| Formula | Space group | System | Functional | Remark | Result |
|---|---|---|---|---|---|
| ordered Sn$_{0.5}$Ge$_{0.5}$O | #99 | gap: HSE06, wavelength: 248, period: 100, width: 30, height: 150 | an index that was given by hand | with an index that was given by hand | wire-grid extinction ratio at 248 nm 59.6 dB; wire-grid transmittance at 248 nm 41 %; film's refractive index n at 248 nm 2.78; film's extinction coefficient k at 248 nm 1.56 |
| NaHg$_{8}$ | #139 | - | r²SCAN | - | net magnetic moment 0.00 μB per atom |
| Be3P2 | Ibam | - | r²SCAN | - | volume 13.6 Å³ per atom |
| BaCu$_{6}$O$_{4}$ | #52 | temperature: 300 | Boltzmann equation in PET-MAD, on a structure that the potential relaxed and DFT didn't | - | share of the lattice thermal conductivity that is tunnelling between modes at 300 K by the Boltzmann equation in a learned potential 51.93 %; share of the heat-carrying phonons' scattering that is by four-phonon collisions at 300 K by the Boltzmann equation in a learned potential 16.3 %; free path beyond which half of the heat is carried at 300 K by the Boltzmann equation in a learned potential 2.6 nm; lattice thermal conductivity along a at 300 K by the Boltzmann equation in a learned potential 0.60 W/(m K); lattice thermal conductivity along b at 300 K by the Boltzmann equation in a learned potential 0.81 W/(m K); lattice thermal conductivity along c at 300 K by the Boltzmann equation in a learned potential 0.74 W/(m K) |
| NaYPt2 | Fm-3m | - | r²SCAN | - | formation energy -0.78 eV per atom |
| W2MoReC4 | Amm2 | - | GGA-PBEsol | - | volume 10.1 Å³ per atom |
| YGaAl | #187 | - | r²SCAN | - | formation energy -0.66 eV per atom |
| Zr2MoTc3 | P63/mmc | - | r²SCAN | - | bulk modulus 218 GPa |
| Mg$_{3}$In$_{2}$GaAs$_{3}$Se$_{3}$ | #25 | donors: 5, acceptors: 5, bias: 0.3 | Kwant, on bands from HSE06 with spin-orbit coupling | - | tunnelling current at a reverse bias of 0.3 V 5.4 log₁₀ of A/cm²; tunnelling resistance at zero bias -5.4 log₁₀ of Ω cm²; peak forward tunnelling current 3.9 log₁₀ of A/cm² |
| (131)-oriented Hf$_{3}$GeN surface | #63 | - | r²SCAN | - | surface energy 1.96 J/m² |
| CaMgNi$_{4}$ | #216 | - | a learned potential, quasi-harmonic to first order, on a structure that the potential relaxed and DFT didn't | - | thermal expansion along c at 300 K by a learned potential 13.5 10⁻⁶/K |
| Cu$_{2}$ZnSiSe$_{3}$S | #8 | - | r²SCAN's bands fitted to HSE06's (with spin-orbit coupling) | - | band gap of the bands used, in HSE06 with spin-orbit coupling 1.75 eV |